Formula  Case  Theory  Remark  Result
bare MnO(100)  reaction Mn* + Zn(CH3)2(g) → [1 Zn in Mn's place]* + Mn(CH3)2(g) at a top Mn atom (originally bonded to 5 O), 1.35 nm² cell  ωB97M-V//r2SCAN+rVV10  not checked against measurements  conversion-step reaction energy (negative = exothermic) 2.23 eV
amorphous SiO2 with 4.1 OH per nm²  reaction O-H* + MoOCl4 → O-MoOCl3* + HCl at a full inhibitor layer of trimethoxy(propyl)silane (bound by Si(nPr)(OMe)3 + H* → SiC5H13O2* + CH4O; 2.8 per nm²), 1.45 nm² cell, gas at 10 Pa  transition-state theory on HSE06-D3(BJ)//r2SCAN+rVV10  not checked against measurements; one patch of a glass that a learned potential made; the slab has a lower form; with estimated vibrations  log10(k/s⁻¹) from the adsorbed state at 400 °C -10.9